Calculated properties

| formula | space group | system | method | remark | net μ_spin per cell [μB] | highest spin moment of any atom [μB] |
|---|---|---|---|---|---|---|
| InScGe2O7 | C2, no. 5 | Ca replacing Sc, 1 out of 4 | DFT (PBEsol) | - | 1 | 0.147 |
| Al6PAs5 | C222, no. 21 | neutral As vacancy defect (site 3 of 3), supercell of 48 atoms | r²SCAN+D3(BJ) | - | 1 | 0.069 |
| M'-type gadolinium tantalate | - | K replacing Gd, 1 out of 4 | DFT (PBEsol) | - | 19 | 6.783 |
| aluminate sodalite Al6Cd4O12S | - | neutral Cd on the Al site, supercell of 46 atoms | DFT (LDA) | - | 0.999 | 0.134 |
| BaCrS2 | P4/nmm | Y substituting for Ba, 1 in 8 | DFT (PBEsol) | doubtful | 0.395 | 3.197 |
| Fe2TiBa3O9 | P-3m1, no. 164 | neutral Fe vacancy defect, supercell of 30 atoms | DFT (PBEsol) | - | 9.94 | 2.206 |
| β-CaB2H8 | P4_2/m, no. 84 | Ge replacing B, 1 out of 8 | DFT (PBEsol) | - | 1 | 0.070 |
| InPO4 (indium phosphate) | I4_1/amd, no. 141 | Ti replacing In, 1 out of 8 | r²SCAN-L | - | 1 | 0.903 |
| SrHfO3 (strontium hafnate) | Cmcm, no. 63 | Ag replacing Sr (4-fold site), 1 out of 8 | DFT (r2SCAN) | - | 1 | 0.331 |
| ordered AgGaSe1.5Te0.5 | C2, no. 5 | Sb replacing Se (site 1 of 2), 1 out of 12 | DFT (r2SCAN) | doubtful | 0.215 | 0.050 |
| U2N3 (uranium sesquinitride) | P-3m1, no. 164 | Zr replacing U, 1 out of 12 | hybrid DFT (HSE06) | - | 16 | 1.375 |
| chalcopyrite CuGaTe2 | I-42d | Cr substituting for Ga, 1 in 10 | DFT (r2SCAN) | - | 3 | 3.665 |